Calculated properties

crystal	symmetry	case	theory	remark	result	observed
BaO6PbZr2	Amm2	+4.5% biaxial strain in (001), no Poisson relaxation	MACE-MPA-0+D3(BJ) (machine-learned potential)	-	E_strain 59.81 meV per atom; average in-plane stress (σ_xx + σ_yy)/2 (tensile > 0) 12.71 GPa	-
8H-ZnS	P63mc	+3% uniaxial strain along [0001]	r²SCAN	-	E_strain 6.809 meV per atom; σ (uniaxial, tension positive) 3.732 GPa	-
Al4GaSb5	I-4	-	PET-OMAD-S+D3(BJ) (machine-learned potential)	-	bulk modulus 56 GPa	-
AlNbO4	Cmmm	[001] axis strained by +3%, remaining dimensions unchanged	SevenNet-l3i5 (machine-learned potential)	-	minimum optical phonon frequency ω_min at the Γ point (imaginary modes negative) -164.9 cm⁻¹	-
GaIn4Sb5	R3m	-	vdW-DF	-	atomic volume 38 Å3/atom	-
GaGe2SbTe5	P3m1	P3m1 ordering, 30% unlike pairs	LDA	doubtful: it includes the strain energy of another functional's geometry	total energy minus that of the P3m1 configuration in which 20% of pairs are unlike 5.018 meV per atom	-
Ruddlesden–Popper La2Na2O10Ti3	-	+4.5% biaxial strain in (001), no Poisson relaxation	PBEsol	-	E_strain 45.84 meV per atom; average in-plane stress (σ_xx + σ_yy)/2 (tensile > 0) 12.18 GPa	-
FeNaO2	C2/m	+1% equibiaxial strain in (001)	PBEsol	-	lattice constant a 5.383 angstrom; c-axis lattice parameter 5.568 angstrom; crystallographic density D_x 4.366 g/cc; strain component in the direction normal to (001) -0.605 %	unstrained FeNaO2 (phase not stated): density = 4.05 g/cm³
rhombohedral AlLaO3	R-3c	pressurized to 3 GPa	PBEsol	-	lattice constant a 5.326 angstrom; c-axis lattice parameter 12.98 angstrom; crystallographic density D_x 6.681 g/cc; average nearest-neighbor distance 2.007 angstrom; minimum first-shell distance around Al 1.889 angstrom; longest Al bond length in the first coordination shell 1.889 angstrom	AlLaO3 (pseudo-cubic perovskite, R-3c) at ambient pressure: a = 3.79 Å (single crystal, pseudo-cubic lattice parameter); AlLaO3 (pseudocubic perovskite, R-3c) at ambient pressure: density = 6.51 g/cm³ (single crystal, 298 K)
Ge4SSe3	Pm	-1% equibiaxial strain in (001)	rev-vdW-DF2	doubtful: the k-points may have missed a band edge, or a crossing of bands	hole effective mass m_h* harmonically averaged over directions 0.604 m_0	-
NbW	R-3m	-	PBE	-	atomic volume 18 Å3/atom	-
Mg2Hg2Se3Te	P3m1	-	PBE	-	crystallographic density D_x 5.537 g/cc; average nearest-neighbor distance 2.663 angstrom; lattice constant a 4.430 angstrom; c-axis lattice parameter 14.37 angstrom; mean distance d_avg of the 4 nearest atoms from the Hg site 2.733 angstrom	-